Y6Mn2Ga (space group Immm); r2SCAN; net spin moment: 0.00 μB/atom
Ca$_{3}$Sn (space group P6$_{3}$/m); r2SCAN; color coordinate L*: 78; color coordinate a*: -8; CIE b*: 2; CIELAB chroma: 8
Ba$_{2}$MgRuO$_{6}$ (space group Fm$\bar{3}$m); r2SCAN; E$_{f}$: -2.37 eV atom⁻¹
AgGeTeS (space group Cm); r²SCAN+rVV10; reflectivity (450 nm): 34 %; reflectivity (550 nm): 31 %; reflectivity (633 nm): 35 %; reflectivity (650 nm): 37 %
BaZn$_{4}$Sn$_{3}$ (space group P4/mmm); r2SCAN; width of the energy range where the principal components of Re ε differ in sign: 0.00 eV; mean imaginary part of the interband dielectric function from 800 to 2500 nm: 37
PbIn$_{2}$Br$_{6}$ (space group R3); r²SCAN shifted to the HSE06 gap with spin–orbit coupling; zero-frequency electronic refractive index: 2.17; ε$_{inf}$: 4.70; RI at 589 nm: 2.28; static electronic birefringence: 0.025; optical birefringence at 589 nm: 0.033; Abbe number: 12
La2HfRh3As4 (space group P-4m2); r2SCAN; C$_{abs}$/V of a small sphere in water (400–700 nm): 14 μm²/μm³; C$_{abs}$/V of a small sphere in water (700–1350 nm): 6.3 μm²/μm³
LaAu$_{2}$Zn$_{2}$ (space group P4/nmm); r2SCAN; theoretical band gap with SOC: 0.00 eV
CaLa (space group P4/nmm); r2SCAN; normalized volume derivative of the magnetic moment, (V/M)(dM/dV): 1.62; hydrostatic bulk modulus: 20.1 GPa
Sc3RuRh2Ge3 (space group Amm2); r2SCAN; average Bader volume per Sc atom: 10.6 Å3; average Bader volume per Ru atom: 19.9 Å3; average Bader volume per Rh atom: 19.9 Å3; average Bader volume per Ge atom: 18.6 Å3
BaFe12O19 (space group P63/mmc); r²SCAN+U; in-plane (ab) electron effective mass: 4.2 m₀; electron mass parallel to the c-axis: 3.3 m₀
C$_{16}$H$_{15}$BrN$_{2}$O$_{2}$ (space group Cc); r²SCAN+rVV10; V$_{zz}$(Br): 74.8 ×10²¹ V/m²; η$_{Q}$(Br): 0.06; size of the Br NMR quadrupolar coupling C$_{Q}$: 559 MHz; highest-frequency Br NQR line: 279 MHz
CaLaRhAu (space group Amm2); r2SCAN; Au 5d orbital occupancy per atom: 9.7; occupied Au 5d band center relative to the Fermi level: -5.04 eV
HfCoNi$_{2}$ (space group P4/mmm); r2SCAN; plasma frequency: 3.42 eV; rms band velocity at the Fermi level: 3.19 ×10⁵ m/s; ρ$_{0λ}$ product: 20.2 ×10⁻¹⁶ Ω m²; lowest Drude plasma frequency: 3.30 eV; Drude plasma energy (maximum over directions): 3.64 eV; best-axis ρλ: 14.9 ×10⁻¹⁶ Ω m²
CoNiRhIr (space group R3m); r2SCAN; theoretical electronic band gap: 0.00 eV
Rh$_{2}$AuAl$_{3}$ (space group P4/mmm); r2SCAN; color coordinate L*: 75; color coordinate a*: 7; CIE b*: 3; CIELAB chroma: 7
CaLa$_{2}$Ru (space group C2/m); r2SCAN; real part of the relative permittivity at 633 nm: 0.33; imaginary part of the dielectric constant at a wavelength of 633 nm: 19
Ca2FeAl2HSi4BO16 (space group P-1); r²SCAN+U; conduction-band effective mass: 27.00 m₀
BaBi$_{2}$B$_{4}$O$_{10}$ (space group P2$_{1}$/c); r2SCAN; Pugh's ratio B/G: 1.75; longitudinal acoustic velocity: 4.82 km/s; transverse elastic wave velocity v$_{t}$: 2.74 km/s; Debye-averaged speed of sound: 3.05 km/s; Debye temperature (Θ$_{D}$): 400 K; minimum lattice thermal conductivity: 1.1 W/m·K
Ca$_{3}$Ag$_{4}$Bi$_{4}$ (space group Immm); r²SCAN+rVV10; color coordinate L*: 75; color coordinate a*: 0.00; CIE b*: -4; CIELAB chroma: 4
KNa$_{4}$SnSb$_{3}$ (space group P2$_{1}$/c); r²SCAN+rVV10; conduction-band effective mass: 0.75 m₀
Rb$_{2}$Sn$_{2}$SeS$_{2}$ (space group C2/m); r²SCAN+rVV10; Rb 4p orbital occupancy per atom: 6.0; centroid of the occupied Rb 4p PDOS (E$_{VBM}$ = 0): -11.67 eV; Sn 5s orbital occupancy per atom: 1.7; centroid of the occupied Sn 5s PDOS (E$_{VBM}$ = 0): -6.54 eV; Sn 5p orbital occupancy per atom: 2.0; Se 4p orbital occupancy per atom: 4.9
La$_{8}$AsSe$_{4}$S$_{3}$ (space group R$\bar{3}$m); r²SCAN+rVV10; unscreened free-carrier plasma energy ħω_p: 3.48 eV; minimum unscreened ħω_p over polarizations: 2.91 eV; lowest volume plasmon energy E$_{p}$: 2.03 eV; transparency window width above the plasmon energy: 0.00 eV; negative of the ratio of the real to the imaginary part of the permittivity at 633 nm: 0.38; solar absorptance of an opaque sample: 47 %
Hf$_{3}$PdCu$_{2}$Al$_{3}$ (space group P$\bar{6}$2m); r2SCAN; Fermi-level DOS projected onto Hf 5d orbitals (per eV per Hf atom): 0.67; Fermi-level DOS projected onto Pd 4d orbitals (per eV per Pd atom): 0.10; Fermi-level DOS projected onto Cu 3d orbitals (per eV per Cu atom): 0.14; Fermi-level DOS projected onto Al 3p orbitals (per eV per Al atom): 0.21